## tetragonal La2MgAg3In4 intermetallic [P-4m2]
r2SCAN meta-GGA results
electrons per atom (filled shells, In 5s): 1.3
band centre from the Fermi level (filled shells, In 5s): -5.61 eV
electrons per atom (filled shells, In 5p): 2.5
band centre from the Fermi level (filled shells, In 5p): -2.09 eV

## orthorhombic TaMnNiPt intermetallic [Pmmm]
r2SCAN meta-GGA results
electrons per atom (filled shells, Ta 5d): 4.1
band centre from the Fermi level (filled shells, Ta 5d): -3.36 eV
electrons per atom (filled shells, Mn 3d): 5.8
band centre from the Fermi level (filled shells, Mn 3d): -2.53 eV
electrons per atom (filled shells, Ni 3d): 8.8
band centre from the Fermi level (filled shells, Ni 3d): -2.32 eV

## AuInGeSe3 [Cmcm]
r2SCAN meta-GGA results
electrons per atom (filled shells, Au 5d): 9.5
band centre from the valence band top (filled shells, Au 5d): -3.99 eV
electrons per atom (filled shells, In 5s): 1.0
band centre from the valence band top (filled shells, In 5s): -6.23 eV
electrons per atom (filled shells, In 5p): 1.6
electrons per atom (filled shells, Ge 4s): 1.9

## CaLaRh2Ga4 [Amm2]
r2SCAN meta-GGA results
electrons per atom (filled shells, Ga 4s): 1.2
band centre from the Fermi level (filled shells, Ga 4s): -6.55 eV
electrons per atom (filled shells, Ga 4p): 2.1
band centre from the Fermi level (filled shells, Ga 4p): -2.84 eV

## C8H8O4F2 [P-1]
r2SCAN+rVV10 results
electrons per atom (filled shells, F 2p): 5.2
band centre from the valence band top (filled shells, F 2p): -6.04 eV

## Rb2BeSiTe4 [Fddd]
r2SCAN+rVV10 results
electrons per atom (filled shells, Rb 4p): 6.0
band centre from the valence band top (filled shells, Rb 4p): -11.52 eV
electrons per atom (filled shells, Si 3p): 2.4
electrons per atom (filled shells, Te 5s): 1.7
band centre from the valence band top (filled shells, Te 5s): -10.46 eV
electrons per atom (filled shells, Te 5p): 4.5

## tetragonal B1 Se4 Y5 [I4/m]
r2SCAN meta-GGA results
electrons per atom (filled shells, Y 4d): 2.0
electrons per atom (filled shells, B 2p): 2.7
band centre from the Fermi level (filled shells, B 2p): -1.50 eV
electrons per atom (filled shells, Se 4p): 4.6
band centre from the Fermi level (filled shells, Se 4p): -4.87 eV

## orthorhombic Mg14MnVO16 (magnesium manganese vanadium oxide) [Pmmm]
r2SCAN+U results
electrons per atom (filled shells, Mn 3d): 5.2
band centre from the valence band top (filled shells, Mn 3d): -3.58 eV
electrons per atom (filled shells, V 3d): 3.6
band centre from the valence band top (filled shells, V 3d): -1.14 eV
electrons per atom (filled shells, O 2p): 5.5
band centre from the valence band top (filled shells, O 2p): -5.07 eV

## tetragonal CrNi2Pd intermetallic [P4/mmm]
r2SCAN meta-GGA results
electrons per atom (filled shells, Cr 3d): 5.0
band centre from the Fermi level (filled shells, Cr 3d): -2.22 eV
electrons per atom (filled shells, Ni 3d): 8.8
band centre from the Fermi level (filled shells, Ni 3d): -1.87 eV
electrons per atom (filled shells, Pd 4d): 9.3
band centre from the Fermi level (filled shells, Pd 4d): -3.84 eV

## orthorhombic KNbV2O8 (potassium niobium vanadium oxide) [Pnma]
r2SCAN meta-GGA results
electrons per atom (filled shells, O 2p): 4.8
band centre from the valence band top (filled shells, O 2p): -1.97 eV

## monoclinic C5H5BrN2 [P2_1/c]
r2SCAN+rVV10 results
electrons per atom (filled shells, C 2p): 2.7
band centre from the valence band top (filled shells, C 2p): -5.39 eV
electrons per atom (filled shells, H 1s): 0.6
band centre from the valence band top (filled shells, H 1s): -6.70 eV
electrons per atom (filled shells, N 2p): 3.9
band centre from the valence band top (filled shells, N 2p): -4.66 eV

## Y3ZnIn2 [P4/mmm]
r2SCAN meta-GGA results
electrons per atom (filled shells, In 5p): 2.3
band centre from the Fermi level (filled shells, In 5p): -2.11 eV

## HfAgZn14 [Amm2]
r2SCAN meta-GGA results
electrons per atom (filled shells, Hf 5d): 4.3
band centre from the Fermi level (filled shells, Hf 5d): -1.99 eV
electrons per atom (filled shells, Ag 4d): 9.8
band centre from the Fermi level (filled shells, Ag 4d): -5.46 eV
electrons per atom (filled shells, Zn 3d): 10
band centre from the Fermi level (filled shells, Zn 3d): -7.77 eV

## orthorhombic TiNbMo6 intermetallic [Amm2]
r2SCAN meta-GGA results
electrons per atom (filled shells, Ti 3d): 2.8
band centre from the Fermi level (filled shells, Ti 3d): -1.59 eV
electrons per atom (filled shells, Nb 4d): 4.2
band centre from the Fermi level (filled shells, Nb 4d): -2.33 eV
electrons per atom (filled shells, Mo 4d): 5.2
band centre from the Fermi level (filled shells, Mo 4d): -2.37 eV

## triclinic C20H10F8O4 [P-1]
r2SCAN+rVV10 results
electrons per atom (filled shells, F 2p): 5.2
band centre from the valence band top (filled shells, F 2p): -6.06 eV

## hexagonal CrCoAs (chromium cobalt arsenide) [P-62m]
r2SCAN meta-GGA results
electrons per atom (filled shells, Cr 3d): 5.1
band centre from the Fermi level (filled shells, Cr 3d): -2.26 eV
electrons per atom (filled shells, Co 3d): 7.9
band centre from the Fermi level (filled shells, Co 3d): -2.24 eV
electrons per atom (filled shells, As 4s): 1.5
band centre from the Fermi level (filled shells, As 4s): -12.83 eV